Calculations on orthorhombic ScNiGe3 in Cmmm, No. 65 with r²SCAN yield a volume per atom of 17 Å^3/atom.